HISS predicts that a sheet of InSb5Te9 (space group Cm, no. 8) (2 layers thick) (remark: doubtful) has an ionization potential of 5.28 eV.
DFT (LDA) predicts that a (001) film of CaO2 (calcium oxide) (around 14 angstroms thick, outermost calcium swapped out for magnesium) has an ionization potential of 5.30 eV.
HISS predicts that an Y5CN4(11-20) slab (space group R-3m, no. 166) (6.9 Å thick film) has an ionization potential of 3.22 eV.
DFT-PBEsol predicts that a SnGeTe2(100) slab (space group Fdd2, no. 43) (19.4 Å thick film) has an ionization potential of 4.42 eV.
HSE03 gives a sheet of HfZr3S8 (hafnium zirconium sulfide) (space group P2/m, no. 10) (1 monolayer) an ionization potential of 6.98 eV.
r²SCAN+rVV10 predicts that a sheet of MgTeMoO6 (space group P21212, no. 18) (2 layers thick) has an ionization potential of 8.19 eV.
DFT-PBEsol predicts that the (001) surface of IrBiSe (space group P213) (6.3 Å film) has an ionization potential of 4.57 eV.
HSE06+D3 gives a sheet of AsP5 (space group Cm, no. 8) (1 monolayer) (remark: doubtful) an ionization potential of 5.49 eV.
HISS predicts that a neutral V_Zn center in a sheet of SnZnSeTe (36 atoms per supercell) (remark: doubtful) has an ionization potential of 6.52 eV.
HISS gives a sheet of InGaSeTe (space group P3m1, no. 156) (2 layers thick) (remark: doubtful) an ionization potential of 6.01 eV.
HISS gives the (110) surface of CaPtAs (calcium platinum arsenide) (space group Pmc21, no. 26) (11.7 Å thick film) an ionization potential of 4.18 eV.
DFT (r2SCAN) predicts that the (010) surface of LiAlSe2 (space group Pna21) (12.4 Å film) has an ionization potential of 6.44 eV.
HISS predicts that a CdHg3S2Te2(11-20) slab (space group R3m, no. 160) (10.9 Å thick film) has an ionization potential of 5.97 eV.
r²SCAN+D3(BJ)-ATM predicts that the (110) surface of SrCaO2 (space group P4/mmm) (12.4 Å film) has an ionization potential of 3.77 eV.
DFT (r2SCAN) gives the (11-20) surface of KMg2Cd2As3 (space group R-3m) (6.6 Å film) an ionization potential of 4.65 eV.
DFT (r2SCAN) gives the (100) surface of MgCdZnS3 (space group Imm2) (7.9 Å film) an ionization potential of 6.31 eV.